[r²SCAN] HfRu3Si4 [Pm, No. 6]: DOS near E_F (about ±0.2 eV) = 0.231 states/eV per atom
[PBEsol] TaCu2Al5 [I4/mmm, No. 139]: DOS near E_F (about ±0.2 eV) = 0.380 states/eV per atom, Voigt–Reuss–Hill shear modulus = 55.63 GPa, E_Hill = 145.9 GPa, single-crystal elastic constant C11 = 205.6 GPa, single-crystal elastic constant C12 = 78.28 GPa, single-crystal elastic constant C13 = 117.7 GPa
[r²SCAN] CoPt3Ni4 [Imm2, No. 44], under biaxial strain of +2% in the (100) plane: DOS near E_F (about ±0.2 eV) = 0.911 states/eV per atom, near-E_F spin polarization = -71.16 %, largest local spin magnetic moment μ_spin = 2.207 μ_B, energy relative to the unstrained structure = 8.440 meV/atom, mean in-plane normal stress in the tension-positive convention = 5.107 GPa
[r²SCAN] Fe3Sn2 [R-3m], at 3 GPa: DOS near E_F (about ±0.2 eV) = 0.460 states/eV per atom, near-E_F spin polarization = -15.64 %, largest local spin magnetic moment μ_spin = 2.424 μ_B [observed: Fe3Sn2 (rhombohedral, R-3m) at ambient pressure: ordered moment 2.02 μB (for Fe, 4.2 K)]
[r²SCAN+rVV10] Mn3Au5 [Cmmm, No. 65], pressure: 6 GPa: DOS near E_F (about ±0.2 eV) = 0.433 states/eV per atom, near-E_F spin polarization = -39.66 %, largest local spin magnetic moment μ_spin = 4.301 μ_B
[LDA] K2Tl3 [I4/mmm, No. 139] (remark: doubtful): DOS near E_F (about ±0.2 eV) = 0.336 states/eV per atom
[rVV10] Tl2NbBr2I4 [I4/mmm]: DOS near E_F (about ±0.2 eV) = 0.904 states/eV per atom
[PBEsol] Mg5Lu [P4/mmm, No. 123]: DOS near E_F (about ±0.2 eV) = 0.488 states/eV per atom
[PBEsol] Ti3Nb3Au2 [R32, No. 155]: DOS near E_F (about ±0.2 eV) = 0.658 states/eV per atom
[r²SCAN] W2Co3Ni3 [R32, No. 155], (0001) biaxial strain, ε_∥ = +2.25%, ε_⊥ = 0: DOS near E_F (about ±0.2 eV) = 0.709 states/eV per atom, mean in-plane normal stress in the tension-positive convention = 13.01 GPa
[vdW-DF-C09] ZrPdAuIn [F-43m], +1% biaxial strain in the (111) plane: DOS near E_F (about ±0.2 eV) = 0.447 states/eV per atom, average band velocity magnitude at E_F = 5.729 10⁵ m/s
[r²SCAN] Pd2Pt4Ge3 [Amm2, No. 38]: DOS near E_F (about ±0.2 eV) = 0.220 states/eV per atom
[PBEsol] NiGe [P213], +2% uniaxial strain along [111] (remark: doubtful: the average over energy may be far from the value at the Fermi level itself, and can even change the other way): DOS near E_F (about ±0.2 eV) = 0.418 states/eV per atom
[HSE06] Ir3Ni [P4/mmm]: DOS near E_F (about ±0.2 eV) = 0.578 states/eV per atom, average band velocity magnitude at E_F = 7.447 10⁵ m/s
[r²SCAN] SrCoCdGa2 [P4/mmm, No. 123], keeping the SrCoZnGa2 lattice (remark: doubtful: the cells may be in different spin or electronic states, so their differences needn't come from the stated change): DOS near E_F (about ±0.2 eV) = 0.295 states/eV per atom
[r²SCAN] AgInSeTe [R3m], +2.4% biaxial strain in the (0001) plane: DOS near E_F (about ±0.2 eV) = 0.252 states/eV per atom, energy relative to the unstrained structure = 8.821 meV/atom, mean in-plane normal stress in the tension-positive convention = 1.906 GPa
[TM] NbCo2Ag [Fm-3m, No. 225]: DOS near E_F (about ±0.2 eV) = 0.433 states/eV per atom, average band velocity magnitude at E_F = 3.169 10⁵ m/s
[revTPSS] HfZrNi2Au [Cmmm, No. 65]: DOS near E_F (about ±0.2 eV) = 0.596 states/eV per atom
[PBEsol] Hf4BC3 [Pm-3m, No. 221], [111] axis strained uniaxially by +1.6%: DOS near E_F (about ±0.2 eV) = 0.265 states/eV per atom, energy relative to the unstrained structure = 3.511 meV/atom, uniaxial tensile stress (negative in compression) = 5.721 GPa
[vdW-DF-cx] Ti3MoC4 [R-3m, No. 166]: DOS near E_F (about ±0.2 eV) = 0.297 states/eV per atom
[LDA] Ni2Ag2Sn3 [Amm2, No. 38]: DOS near E_F (about ±0.2 eV) = 0.502 states/eV per atom
[PBEsol] La3Ru2Sn3 [C2/m]: DOS near E_F (about ±0.2 eV) = 0.588 states/eV per atom, Voigt–Reuss–Hill shear modulus = 36.15 GPa, E_Hill = 93.30 GPa, Poisson's ratio (Voigt–Reuss–Hill average) = 0.290, longitudinal acoustic velocity (polycrystalline average) = 3.890 km/s, S-wave velocity of the polycrystalline material = 2.114 km/s
[vdW-DF-C09] YSc2Pd3 [P4/mmm, No. 123], under biaxial strain of -1.6% in the (001) plane: DOS near E_F (about ±0.2 eV) = 0.676 states/eV per atom
[PBEsol+SOC] TaPd2 [Immm, No. 71]: DOS near E_F (about ±0.2 eV) = 0.593 states/eV per atom